PET-OMat-S (machine-learned potential) gives tetragonal PbCdSe2 [P4/mmm, #123] (remark: without LO-TO splitting) a maximum zone-center phonon frequency (no LO-TO splitting) of 110 cm⁻¹.
PBE predicts that cubic PdPtSi [F-43m, #216] (+3% uniaxial strain along [001]) (remark: doubtful: differences from other cells or methods may come from unequal k-meshes, smearings or other settings; without LO-TO splitting) has a maximum zone-center phonon frequency (no LO-TO splitting) of 320 cm⁻¹.
r2SCAN predicts that tetragonal Ga4NP3 [P-4m2, #115] (remark: without LO-TO splitting) has a maximum zone-center phonon frequency (no LO-TO splitting) of 482 cm⁻¹.
r2SCAN gives elpasolite caesium lithium yttrium chloride [Fm-3m, #225] (remark: without LO-TO splitting) a maximum zone-center phonon frequency (no LO-TO splitting) of 281 cm⁻¹.